MnK₃O₄ in I4̄2m by r²SCAN -> enthalpy of formation -1.83 eV atom⁻¹
As₈S₉Cl₂ in P1 by r2SCAN+D4 -> volumetric mass density 3.08 g/cm3
NiBeF₅ in P1 by r2SCAN+U -> enthalpy of formation -2.53 eV atom⁻¹
Gd₃LaO₄Br₄ in Amm2 by r2SCAN+D3 -> volumetric mass density 6.68 g/cm3, energy above the lowest-energy combination of other phases 8 meV atom⁻¹